Computed values

crystal, space group, case, method, remark, result
BeZnS2, Cm, -, HSEsol, -, computed band gap 3.7 eV
orthorhombic WMo11, "Immm, No. 71", -, mBEEF, -, density of states within about 0.4 eV of the Fermi level 0.600 states/eV per atom
trigonal Fe7Ni2, "P-3m1, No. 164", -, r2SCAN-L, -, magnetic moment 2.2 μB per atom
Pd5ZnSe, P4/mmm, "S substituting for Se, 1 in 4", DFT-PBEsol, -, substitution energy -0.1 eV
Cu2CdSiSe3Te, Cm, "(010) surface, 4.1 Å film", HSEsol, -, computed band gap 2.3 eV
YV2Al4, I4/mmm, "(101) surface, 12.3 Å film", DFT-r2SCAN, -, work function 4.6 eV
rhombohedral In3Se4, "R-3m, No. 166", "sheet, 1-layer", HSE06+D3(BJ), doubtful: it includes the strain energy of another functional's geometry, formation energy -0.5 eV per atom
monoclinic CdZnS2, "Cm, No. 8", -, DFT-HSE06, -, formation energy -0.9 eV per atom
trigonal InAl5P4Sb2, "P3m1, No. 156", "substitutional Sn on the Al site (Sn_{Al}) (site 1 of 5), 1/15 substitution", AM05, -, density of states within about 0.4 eV of the Fermi level 0.132 states/eV per atom
monoclinic In2Ga2AlP4Sb, "Pm, No. 6", -, DFT-PBEsol, -, formation energy -0.2 eV per atom
La2PdGa, P4/mmm, "(110) surface, 12.9 Å film", DFT (LDA), -, density of states within about 0.2 eV of the Fermi level 0.855 states/eV per atom
rhombohedral Rh2Ni3, "R-3m, No. 166", "(10-11) facet, 4.5-Å-thick slab", DFT-PBEsol, doubtful, magnetic moment 0.6 μB per atom